formula & method & remark & log K for binding at 25 °C \\
\hline
aqueous equilibrium [HfCl(H2O)7]³⁺ + Cl⁻ ⇌ [HfCl2(H2O)5]²⁺ + 2 H2O & PBE0-D3(BJ)/SMD//B3LYP-D4 with 12 explicit outer waters & the same calculation in ωB97M-V/SMD missed its lab check; the method's mean absolute error on like measurements is 2.2 log units & 3.2 \\